Calculated properties

* diffusion of the pair of substitutional Al and a vacancy on Si sites along the Σ5 (310)[001] symmetric tilt grain boundary in fluorite NiSi2: RPBE (remark: not checked against measurements) segregation energy relative to the same defect in bulk NiSi2 (negative = favourable) 0.20 eV